Computed values

| formula | symmetry | theory | result |
|---|---|---|---|
| Li2WO4-IV | C2/c | DFT-r2SCAN | mean Bader basin volume (Li) 3.1 Å³; mean Bader basin volume (W) 8.9 Å³; mean Bader basin volume (O) 14.2 Å³ |
| Ca3C3Se | P-6m2, #187 | DFT-r2SCAN | distance to the next valence band 0.00 eV |
| V2O3F | Cmcm, #63 | r2SCAN+U | other spins edge below the valence band top 1.90 eV; other spins edge above the conduction band bottom 1.22 eV |
| Zn4NiSe5 | P1, #1 | DFT-r2SCAN | calculated least direct gap 0.68 eV |
| Rh2SnTe | P2_1/c, #14 | DFT-r2SCAN | nearest neighbours (Rh–Te) 2.59 Å; nearest neighbours (Rh–Sn) 2.63 Å |
| Ba2Mg16Al | R3m | DFT-r2SCAN | resistivity times mean free path along worst axis 29.5 ×10⁻¹⁶ Ω m² |
| MgZr2Se4 | P2/m, #10 | DFT-r2SCAN | field gradient Vzz (Mg) -0.87 ×10²¹ V/m²; field gradient's asymmetry (Mg) 0.28; quadrupole coupling size (Mg) 4.16 MHz; highest NQR line (Mg) 1.23 MHz |
| TiCuSi | P-62m, #189 | DFT-r2SCAN | log moment slope with log volume 2.33; hydrostatic bulk modulus 151 GPa |
| Ba4TiNb3O12 | Im-3m, #229 | r2SCAN+U | net magnetic moment 0.0 μB/atom |
| In4Ga | P4/nbm, #125 | DFT-r2SCAN | electrons per atom (filled shells, Ga 4p) 2.2; band centre from the Fermi level (filled shells, Ga 4p) -3.46 eV |
| La2GeSi3 | Fmmm, #69 | DFT-r2SCAN | unscreened plasma energy of free electrons 5.18 eV; least unscreened plasma energy over polarisations 3.51 eV; lowest plasmon 13.87 eV; plasmonic quality −ε1/ε2 at 633 nm 0.76; sunlight absorbed by an opaque piece 34 %; daylight through a 10 nm film 31 % |
| Nd4N2Se3 | C2/c | DFT-r2SCAN | formation energy -2.0 eV/atom |